Computed values

Formula; Space group; Functional; Formation energy per atom [eV atom⁻¹]
In2Ga4PSb5; P3m1; hybrid DFT (HSE06); -0.23
LiGaSeS; I212121; vdW-DF3-opt2; -1.02
GaSc2In3N6; P3m1; r2SCAN+rVV10; -0.77
SnB2O3Br2; P31m; RPA@r2SCAN; -1.47
BaSrCa2Si2; Pmn21; hybrid DFT (HSE06); -0.47
Hf2NbSn; P4/mmm; rVV10; -0.21
Hf2TiN; Immm; DFT (PBEsol); -1.02
MgPd2In; Fm-3m; rVV10; -0.63